BaCa2P2 [P-3m1] by DFT-PBEsol → lowest optical phonon at the zone centre (negative if imaginary) 83.46 cm⁻¹, mean electronic relative permittivity 7.098, long-wavelength refractive index (mean over directions) 2.664